In2 N7 Sc5 (R-3m); DFT (LDA) (remark: doubtful: the gap is so narrow that the bands may be inverted); hole eff. mass (directional harmonic avg.) 0.430 m_0